Crystal & Symmetry & Case & Functional & Result & expt. \\
\hline
ZrTiPd$_{6}$ & P6$_{3}$/mmc & - & r2SCAN & average DOS within approximately ±0.4 eV of the Fermi level 0.328 states/eV per atom; excess enthalpy over a mechanical mixture of P63/mmc TiPd$_{3}$ and P63/mmc ZrPd$_{3}$ 10.05 meV per atom & - \\
CuBr$_{2}$ & C2/m & - & rev-vdW-DF2 & ΔH$_{f}$ -0.5 eV/atom & formation enthalpy = -138.5 kJ/mol (298 K) \\
IrNi3CuAl5 & P4mm & neutral Al-on-Ni antisite (next to 8 Al), 40-atom cell & PBEsol & average DOS within approximately ±0.4 eV of the Fermi level 0.286 states/eV per atom & - \\
Ba$_{2}$Ru$_{7}$O$_{18}$ & P$\bar{1}$ & $\mathrm{Ge_{O}}$ (site 3 of 9), 1 in 18 & PBEsol & average DOS within approximately ±0.4 eV of the Fermi level 0.586 states/eV per atom & - \\
NbRh$_{2}$Pd & P4/mmm & $\mathrm{Au_{Pd}}$, 1 in 8 & HSE06 & average DOS within approximately ±0.4 eV of the Fermi level 0.482 states/eV per atom & - \\
Y4Co4InGa & P4/m & - & PET-OMat-S (machine-learned potential) & bulk modulus B$_{0}$ 82 GPa & - \\
LaPtNiAl & R3m & - & HSE06 & average DOS within approximately ±0.4 eV of the Fermi level 0.466 states/eV per atom & - \\
Pt4Cu3 & I4/mmm & (100) surface, 5.4 Å film & HISS & average DOS within approximately ±0.2 eV of the Fermi level 0.472 states/eV per atom & - \\
Ag$_{2}$CuAl$_{2}$ & R3m & $\mathrm{Va_{Ag}}^{0}$ (next to 9 Ag and 3 Cu), 35-atom cell & r2SCAN & mean outward NN displacement Δr around the defect -0.043 Å; maximum host-atom displacement Δr$_{max}$ 0.056 Å & - \\
CaMg$_{6}$Cu$_{6}$ & C2/m & $\mathrm{Va_{Mg}}^{0}$ (site 3 of 3), 26-atom cell, from the pure elements & PET-OMat-S (machine-learned potential) & ΔE$_{f}$ 0.9 eV & - \\
ScInN2 & Pmmm & neutral N vacancy (next to 6 In), 24-atom cell, from the pure elements & r2SCAN+rVV10 & ΔE$_{f}$ 2.5 eV & - \\
Cd$_{6}$S$_{2}$Se$_{3}$Te & P31m & (10$\bar{1}$0) surface, 6.4 Å film & TM & CBM depth below vacuum 3.8 eV & - \\